compound  space group  system  functional  substitution energy E_sub [eV]
GaAlNAs  R3m  Te substituting for As, 1 in 7  GGA-PBE  0.66